DFT results

| formula | symmetry | functional | bulk modulus [GPa] |
|---|---|---|---|
| Be2SSe | I-42d | PET-OMAD-S+D3(BJ) (machine-learned potential) | 89 |
| Rb4Li2BiSb (rubidium lithium bismuth antimonide) | Amm2 | SevenNet-0+D3(BJ) (machine-learned potential) | 13 |
| V2Pt3 | I4/mmm | PBEsol | 268 |
| Sc2ZrN2 | R-3m | PET-MAD-S 1.6 (machine-learned potential) | 121 |
| Nb-Pt compound NbPt | P4/mmm | HSE06 | 256 |
| Rb2CaThS4 (rubidium calcium thorium sulfide) | P2/m | MACE-MPA-0 (machine-learned potential) | 35 |
| Ca2CN2Cl2 | C2/m | PBEsol | 54 |
| Sr-Pd-Zn compound SrPd2Zn | R-3m | MACE-MPA-0 (machine-learned potential) | 51 |
| KCdSbBr3Cl3 | P1 | PBEsol | 13 |
| KLiMgS2 (potassium lithium magnesium sulfide) | I-4m2 | PET-OMAD-S (machine-learned potential) | 27 |
| MgScAu2Si2 | P-6m2 | PBEsol | 114 |
| Ca2AuSb (calcium gold antimonide) | Fm-3m | PET-OMAD-S (machine-learned potential) | 48 |